Within MS-B86bl, monoclinic SnCdPb2Se2S2 (Pm) (remark: doubtful: it includes the strain energy of another functional's geometry) is found to have a formation energy of -0.38 eV/atom.
hexagonal GaAuSc (P-6m2) was studied in DFT (LDA) (remark: doubtful: it includes the strain energy of another functional's geometry), where its formation energy equals -0.78 eV/atom.
CsHgGaF6 (P312) was studied in SCAN (remark: doubtful: it includes the strain energy of another functional's geometry), where its formation energy equals -2.49 eV/atom.
Within PET-OMat-S (machine-learned potential), trigonal Mo2NbS3Se3 (P3m1) (remark: doubtful: it includes the strain energy of another functional's geometry) is found to have a formation energy of -0.80 eV/atom.
Within BEEF-vdW, orthorhombic Si2AsP (Amm2) (remark: doubtful: it includes the strain energy of another functional's geometry) is found to have a formation energy of 0.12 eV/atom.
Within hybrid DFT (HSE06), tetragonal InPd6V (P4/mmm) is found to have a formation energy of -0.54 eV/atom.
trigonal CeCs2Br6 (P-3m1) was studied in SG4, where its formation energy equals -1.79 eV/atom.
tetradymite-type Bi2SeTe2 (R-3m) was studied in OFR2 (remark: doubtful: it includes the strain energy of another functional's geometry), where its formation energy equals -0.33 eV/atom. In experiments on it, the formation enthalpy is -112 kJ/mol.
rhombohedral GaLi2Ba (R-3m) was studied in hybrid DFT (HSE06) (remark: doubtful: it includes the strain energy of another functional's geometry), where its formation energy equals -0.20 eV/atom.
Within DFT (PBEsol), tetragonal NaCoBa2N (P4/mmm) is found to have a formation energy of -0.20 eV/atom.
Within hybrid DFT (HSE06), tetragonal SnCuPd2 (P4/mmm) is found to have a formation energy of -0.48 eV/atom.
monoclinic MoNi2Te6 (C2/m) was studied in DFT (LDA) (remark: not the ground state; doubtful: it includes the strain energy of another functional's geometry), where its formation energy equals -0.01 eV/atom.
Sc2Ru4GaTl (P4/mmm) was studied in hybrid DFT (HSE06) (remark: doubtful: it includes the strain energy of another functional's geometry), where its formation energy equals -0.34 eV/atom.
Within DFT (PBEsol), FrKNaAs (P-3m1) is found to have a formation energy of -0.33 eV/atom.
Within RPA@r2SCAN, cubic PdK2H6 (Fm-3m) is found to have a formation energy of -0.22 eV/atom.
Within PET-OMat-S (machine-learned potential), BaPt2BiSb (P21/m) is found to have a formation energy of -0.72 eV/atom.